Simulation summary

* Pd6SbTe2 in I4mm: r2SCAN+rVV10 near-Fermi-level density of states (DOS, window half-width ≈ 0.2 eV) 0.507 states/eV per atom
* Ga4NPAs2 in P3m1, at p = 2 GPa: GGA-PBEsol near-Fermi-level density of states (DOS, window half-width ≈ 0.2 eV) 0.082 states/eV per atom
* ZrTaCoSi2 in I-4m2: rSCAN near-Fermi-level density of states (DOS, window half-width ≈ 0.2 eV) 0.486 states/eV per atom, near-E_F spin polarization 4.27 %, largest atomic spin magnetic moment 1.493 μB
* Rh7Cd in Fm-3m: LDA near-Fermi-level density of states (DOS, window half-width ≈ 0.2 eV) 1.261 states/eV per atom
* TiPdSi2 in P4/mmm, (001) in-plane biaxial strain of +2%, no out-of-plane cell relaxation: WC near-Fermi-level density of states (DOS, window half-width ≈ 0.2 eV) 0.506 states/eV per atom, avg. Fermi velocity v_F 4.277 10⁵ m/s
* LiYbRhSb in F-43m: HSE (remark: 4f moments left out) near-Fermi-level density of states (DOS, window half-width ≈ 0.2 eV) 0.459 states/eV per atom, largest atomic spin magnetic moment 0.002 μB
* MgPt6Ga in P4/mmm: GGA-PBEsol near-Fermi-level density of states (DOS, window half-width ≈ 0.2 eV) 0.672 states/eV per atom, Voigt–Reuss–Hill shear modulus 91.58 GPa, isotropic Young's modulus in the Voigt–Reuss–Hill (VRH) scheme 242.5 GPa, single-crystal elastic constant C11 311.7 GPa, single-crystal elastic constant C12 186.4 GPa, single-crystal elastic constant C13 188.8 GPa
* Pd2Au2Al in I4/mmm: GGA-PBEsol near-Fermi-level density of states (DOS, window half-width ≈ 0.2 eV) 0.294 states/eV per atom
* NbPt3 in I4/mmm, (001) in-plane biaxial strain of +2.4%, no out-of-plane cell relaxation: AM05 (remark: doubtful: the average over energy may be far from the value at the Fermi level itself, and can even change the other way) near-Fermi-level density of states (DOS, window half-width ≈ 0.2 eV) 0.534 states/eV per atom
* Ru5CoAl4 in P4/mmm: GGA-PBEsol near-Fermi-level density of states (DOS, window half-width ≈ 0.2 eV) 0.919 states/eV per atom, near-E_F spin polarization -2.99 %, largest atomic spin magnetic moment 1.176 μB
* SrHg5Bi4 in P-3m1: r²SCAN near-Fermi-level density of states (DOS, window half-width ≈ 0.2 eV) 0.365 states/eV per atom
* Ta3WB3 in R3m, under uniaxial strain of +2.25% in the [0001] direction: r²SCAN near-Fermi-level density of states (DOS, window half-width ≈ 0.2 eV) 0.380 states/eV per atom, strain-induced change in total energy 5.862 meV per atom, uniaxial stress σ (positive in tension) 6.807 GPa
* FeCo2Rh in I-4m2: GGA-PBEsol near-Fermi-level density of states (DOS, window half-width ≈ 0.2 eV) 1.575 states/eV per atom, avg. Fermi velocity v_F 2.276 10⁵ m/s, near-E_F spin polarization -1.09 %, largest atomic spin magnetic moment 2.470 μB, magnetocrystalline anisotropy energy (positive for an easy axis) -0.054 meV per atom, magnetocrystalline anisotropy energy density (positive for an easy axis) -0.751 MJ/m³
* MnHfSb2 in P-3m1: r²SCAN near-Fermi-level density of states (DOS, window half-width ≈ 0.2 eV) 0.377 states/eV per atom, avg. Fermi velocity v_F 6.335 10⁵ m/s, near-E_F spin polarization -5.64 %, Voigt–Reuss–Hill shear modulus 41.80 GPa, isotropic Young's modulus in the Voigt–Reuss–Hill (VRH) scheme 103.8 GPa, single-crystal elastic constant C11 104.5 GPa
* Hf2TiRu in P4/mmm: GGA-PBEsol near-Fermi-level density of states (DOS, window half-width ≈ 0.2 eV) 1.316 states/eV per atom, avg. Fermi velocity v_F 2.916 10⁵ m/s
* TaCo4Al5 in P4/mmm: LDA near-Fermi-level density of states (DOS, window half-width ≈ 0.2 eV) 0.502 states/eV per atom
* SnSi8C in R3m: r²SCAN near-Fermi-level density of states (DOS, window half-width ≈ 0.2 eV) 0.104 states/eV per atom, Voigt–Reuss–Hill shear modulus 55.01 GPa, isotropic Young's modulus in the Voigt–Reuss–Hill (VRH) scheme 137.6 GPa, single-crystal elastic constant C11 154.8 GPa, single-crystal elastic constant C12 58.94 GPa, single-crystal elastic constant C13 45.83 GPa
* rhombohedral Bi in R-3m, under uniaxial strain of -0.75% in the [11-20] direction: HSE (remark: doubtful: the k-mesh, or the interpolation on it, may be too coarse) near-Fermi-level density of states (DOS, window half-width ≈ 0.2 eV) 0.047 states/eV per atom
* UIr2Ge2 in I4/mmm, +2% (001) biaxial strain: optB86b-vdW (remark: not the ground state) near-Fermi-level density of states (DOS, window half-width ≈ 0.2 eV) 1.582 states/eV per atom, near-E_F spin polarization 66.61 %, largest atomic spin magnetic moment 2.059 μB
* InBi in P4/nmm, (110) in-plane biaxial strain of +2.4%, no out-of-plane cell relaxation: mBEEF (remark: doubtful: the k-mesh, or the interpolation on it, may be too coarse) near-Fermi-level density of states (DOS, window half-width ≈ 0.2 eV) 0.253 states/eV per atom, avg. Fermi velocity v_F 5.707 10⁵ m/s
* Ru3PtAl4 in R-3m, -0.75% (0001) biaxial strain: MVS near-Fermi-level density of states (DOS, window half-width ≈ 0.2 eV) 0.308 states/eV per atom
* IrCuZn6 in Pmm2: r2SCAN+rVV10 near-Fermi-level density of states (DOS, window half-width ≈ 0.2 eV) 0.277 states/eV per atom
* LaRhPtSi2 in P4/nmm: LDA near-Fermi-level density of states (DOS, window half-width ≈ 0.2 eV) 0.423 states/eV per atom
* Zr4PbC2Se in P-6m2: GGA-PBEsol near-Fermi-level density of states (DOS, window half-width ≈ 0.2 eV) 0.359 states/eV per atom
* Ta2Te3 in C2/m, (001) in-plane biaxial strain of +1%, no out-of-plane cell relaxation: r2SCAN+D3(BJ) near-Fermi-level density of states (DOS, window half-width ≈ 0.2 eV) 0.314 states/eV per atom, strain-induced change in total energy 1.769 meV per atom, ⟨σ_∥⟩ (tension positive) 1.109 GPa
* RuGe in P6/mmm, lattice parameters set to FeGe values: r²SCAN near-Fermi-level density of states (DOS, window half-width ≈ 0.2 eV) 0.608 states/eV per atom, near-E_F spin polarization -23.08 %, Voigt–Reuss–Hill shear modulus 74.04 GPa, isotropic Young's modulus in the Voigt–Reuss–Hill (VRH) scheme 205.3 GPa, single-crystal elastic constant C11 481.4 GPa, single-crystal elastic constant C12 378.8 GPa
* Ca3Mg in Cmcm, under uniaxial strain of -0.75% in the [001] direction: GGA-PBEsol near-Fermi-level density of states (DOS, window half-width ≈ 0.2 eV) 1.291 states/eV per atom
* Sr3Zn in P4/mmm: LDA near-Fermi-level density of states (DOS, window half-width ≈ 0.2 eV) 0.745 states/eV per atom, avg. Fermi velocity v_F 4.107 10⁵ m/s
* WP in P6_3/mmc: MS1 near-Fermi-level density of states (DOS, window half-width ≈ 0.2 eV) 0.913 states/eV per atom, avg. Fermi velocity v_F 4.242 10⁵ m/s, ΔE (vs. Pnma phase) 750.4 meV per atom
* Nb5Mo4 in P-3m1: r²SCAN near-Fermi-level density of states (DOS, window half-width ≈ 0.2 eV) 0.622 states/eV per atom, Voigt–Reuss–Hill shear modulus 72.39 GPa, isotropic Young's modulus in the Voigt–Reuss–Hill (VRH) scheme 195.4 GPa, ν_H 0.350, longitudinal acoustic velocity (polycrystalline average) 5.800 km s⁻¹, polycrystalline transverse sound velocity 2.788 km s⁻¹
* FeIr2Ga3 in P4/mmm: WC near-Fermi-level density of states (DOS, window half-width ≈ 0.2 eV) 0.404 states/eV per atom
* Ti in Fm-3m: GGA-PBEsol near-Fermi-level density of states (DOS, window half-width ≈ 0.2 eV) 1.653 states/eV per atom, avg. Fermi velocity v_F 3.545 10⁵ m/s, Voigt–Reuss–Hill shear modulus 37.11 GPa, isotropic Young's modulus in the Voigt–Reuss–Hill (VRH) scheme 100.5 GPa, ν_H 0.354, longitudinal acoustic velocity (polycrystalline average) 5.867 km s⁻¹; vs measured: Ti (P63/mmc): shear modulus = 45 GPa (298 K, annealed), Young's modulus = 120 GPa (polycrystal, 99.4 wt.% purity), longitudinal speed of sound = 6070 m/s (298 K); Ti (hcp, P63/mmc): Poisson's ratio = 0.34